When monoclinic HfS3(10-1) (#11) (terminated by half a layer of S over Hf, half a layer of S and S) is calculated with r²SCAN+rVV10, the outward shift δz of outer S atoms with respect to mid-slab is 0.00 Å.
When tetragonal BaPd2Sb2(100) (#129) (terminated by BaPd2Sb2 over BaPd2Sb2) is calculated with r²SCAN, the outward shift δz of outer Ba atoms with respect to mid-slab is 0.01 Å and the outward shift δz of outer Sb atoms with respect to mid-slab is 0.12 Å.
We ran r²SCAN on the (201) surface of In2GeS4 (C2/m) (ending in S over S and In) and found that its outward shift δz of outer S atoms with respect to mid-slab is -0.03 Å.
We ran r²SCAN on the (114) surface of Pt4Zn3Al (I4/mmm) (ending in Pt4Zn3Al over Pt4Zn3Al) and found that its outward shift δz of outer Pt atoms with respect to mid-slab is -0.11 Å, its outward shift δz of outer Zn atoms with respect to mid-slab is 0.14 Å and its outward shift δz of outer Al atoms with respect to mid-slab is 0.00 Å.
We ran r²SCAN on tetragonal SrAgTeF(100) (#129) (terminated by SrAgTeF over SrAgTeF) and found that its outward shift δz of outer Ag atoms with respect to mid-slab is -0.36 Å, its outward shift δz of outer Sr atoms with respect to mid-slab is -0.26 Å, its outward shift δz of outer Te atoms with respect to mid-slab is 0.20 Å and its outward shift δz of outer F atoms with respect to mid-slab is -0.22 Å.
We ran r²SCAN on hexagonal Zr4SiC3(10-10) (#194) (terminated by Si (out of Zr2SiC2) over 2 Zr (out of Zr4C2), 2 C (out of Zr2SiC2), Zr2Si (out of Zr2SiC2), Zr2C2 (out of Zr4C2), Zr2C2 (out of Zr2SiC2) and Zr2SiC2) and found that its outward shift δz of outer Si atoms with respect to mid-slab is -0.84 Å.
When hexagonal Th7Ir3(10-10) (#186) (terminated by Th over 2 Th) is calculated with r²SCAN, the outward shift δz of outer Th atoms with respect to mid-slab is -0.10 Å.
We ran r²SCAN on the (001) surface of PrMnSi (P4/nmm) (ending in Pr over Si) and found that its outward shift δz of outer Pr atoms with respect to mid-slab is -0.10 Å.
When anti-bixbyite Mg3N2(111) (terminated by 3 Mg over 3 Mg and 6 Mg) is calculated with r²SCAN, the outward shift δz of outer Mg atoms with respect to mid-slab is -0.14 Å.
We ran r²SCAN on tetragonal Sc2Pd2In(100) (#127) (terminated by half a layer of In over Pd) and found that its outward shift δz of outer In atoms with respect to mid-slab is -0.21 Å.
When triclinic ScTi9N9(001) (#2) (terminated by half a layer of N over 2 Ti) is calculated with r²SCAN, the outward shift δz of outer N atoms with respect to mid-slab is -0.15 Å.
When monoclinic Rb3SmP2S8(10-2) (#4) (terminated by Rb over 2 S, S (out of PS2), Rb, PS (out of PS2) and P) is calculated with r²SCAN+rVV10, the outward shift δz of outer Rb atoms with respect to mid-slab is -0.26 Å.
When tetragonal ordered Cd0.5Zn0.5S(001) (#115) (terminated by half a layer of Zn over S) is calculated with r²SCAN, the outward shift δz of outer Zn atoms with respect to mid-slab is -1.06 Å.
When the (10-10) surface of Gd2CBr (P63/mmc) (ending in Br (out of Gd2Br) over 2 Gd (out of Gd2Br) and 2 C) is calculated with r²SCAN, the outward shift δz of outer Br atoms with respect to mid-slab is 0.15 Å.
When cubic Mg4B6O13(110) (#217) (terminated by half a layer of B over 2 O) is calculated with r²SCAN, the outward shift δz of outer B atoms with respect to mid-slab is -0.44 Å.
We ran r²SCAN on the (001) surface of BaNi2Si2 (Cmcm) (ending in half a plane of Ba over Si) and found that its outward shift δz of outer Ba atoms with respect to mid-slab is -0.34 Å.